First-principles data

r²SCAN run on hexagonal WO3 in P6/mmm, no. 191 finished: mean atoms-in-molecules (AIM) basin volume for W = 8.6 Å³, mean atoms-in-molecules (AIM) basin volume for O = 14.5 Å³
r2SCAN+U run on InMnCl2F in P4/mmm, no. 123 finished: mean atoms-in-molecules (AIM) basin volume for Mn = 10.8 Å³, mean atoms-in-molecules (AIM) basin volume for In = 27.9 Å³, mean atoms-in-molecules (AIM) basin volume for Cl = 27.6 Å³, mean atoms-in-molecules (AIM) basin volume for F = 15.3 Å³
r²SCAN run on SmO2H2Cl in Pnma, no. 62 finished: mean atoms-in-molecules (AIM) basin volume for Sm = 15.3 Å³, mean atoms-in-molecules (AIM) basin volume for O = 13.5 Å³, mean atoms-in-molecules (AIM) basin volume for H = 2.2 Å³, mean atoms-in-molecules (AIM) basin volume for Cl = 27.6 Å³
r2SCAN+U run on TaGaMnO6 in P42nm, no. 102 finished: mean atoms-in-molecules (AIM) basin volume for Mn = 6.7 Å³, mean atoms-in-molecules (AIM) basin volume for Ga = 6.9 Å³, mean atoms-in-molecules (AIM) basin volume for Ta = 8.9 Å³, mean atoms-in-molecules (AIM) basin volume for O = 11.7 Å³
r²SCAN run on Ru5Zr2MgSi2 in P4/mbm, no. 127 finished: mean atoms-in-molecules (AIM) basin volume for Mg = 5.2 Å³, mean atoms-in-molecules (AIM) basin volume for Zr = 13.3 Å³, mean atoms-in-molecules (AIM) basin volume for Ru = 20.4 Å³, mean atoms-in-molecules (AIM) basin volume for Si = 9.5 Å³
r2SCAN+U+rVV10 run on Fe2EuCl8 in P2/c, no. 13 finished: mean atoms-in-molecules (AIM) basin volume for Eu = 18.7 Å³, mean atoms-in-molecules (AIM) basin volume for Fe = 11.1 Å³, mean atoms-in-molecules (AIM) basin volume for Cl = 31.0 Å³
r2SCAN+U run on PuPb2TlBr8 in P2/m, no. 10 finished: mean atoms-in-molecules (AIM) basin volume for Tl = 32.8 Å³, mean atoms-in-molecules (AIM) basin volume for Pb = 26.5 Å³, mean atoms-in-molecules (AIM) basin volume for Pu = 21.8 Å³, mean atoms-in-molecules (AIM) basin volume for Br = 41.9 Å³
r²SCAN run on Ru4CeB4 in I41/acd, no. 142 finished: mean atoms-in-molecules (AIM) basin volume for Ce = 16.7 Å³, mean atoms-in-molecules (AIM) basin volume for Ru = 14.3 Å³, mean atoms-in-molecules (AIM) basin volume for B = 7.8 Å³
r²SCAN run on NiY5 in C2/m, no. 12 finished: mean atoms-in-molecules (AIM) basin volume for Y = 28.1 Å³, mean atoms-in-molecules (AIM) basin volume for Ni = 32.1 Å³
r²SCAN run on Ga3Ag2La2 in C2/m, no. 12 finished: mean atoms-in-molecules (AIM) basin volume for La = 23.7 Å³, mean atoms-in-molecules (AIM) basin volume for Ag = 23.4 Å³, mean atoms-in-molecules (AIM) basin volume for Ga = 20.8 Å³
r²SCAN run on Ir6Hf2B in Fm-3m, no. 225 finished: mean atoms-in-molecules (AIM) basin volume for Hf = 11.3 Å³, mean atoms-in-molecules (AIM) basin volume for Ir = 17.1 Å³, mean atoms-in-molecules (AIM) basin volume for B = 5.0 Å³
r2SCAN+rVV10 run on C12H12Eu2O16 in P-1, no. 2 finished: mean atoms-in-molecules (AIM) basin volume for Eu = 14.3 Å³, mean atoms-in-molecules (AIM) basin volume for H = 3.3 Å³, mean atoms-in-molecules (AIM) basin volume for C = 7.8 Å³, mean atoms-in-molecules (AIM) basin volume for O = 16.3 Å³